Task: estimate the r2SCAN-D4//ωB97X-D3(BJ) result for the gas-phase silylation Pt(acac)2 + SiHCl3 → Pt(SiCl3)(acac) + Hacac, with Hacac as the enol form of acetylacetone (Hacac: acetylacetone (enol), acac: acetylacetonate) (remark: not checked against measurements).
Answer: enthalpy of the singlet transition state for step 1 of 2 relative to the separated reactants at 298 K 91.1 kJ mol⁻¹